DFT results

Si(111), with one H on each top Si atom, etch step (*Si)GeHF2 → *SiF + GeHF(g) (GeHF leaving), 1.15 nm² cell by transition-state theory on ωB97M-V//r2SCAN+rVV10 with a CCSD(T) cluster correction (remark: r2SCAN+rVV10 missed its lab check on barriers) → log10 of the rate coefficient for barrier crossing in s⁻¹ at 25 °C -11.4, log10 of the rate coefficient for barrier crossing in s⁻¹ at 250 °C -0.9, log10 of the rate coefficient for barrier crossing in s⁻¹ at 600 °C 4.6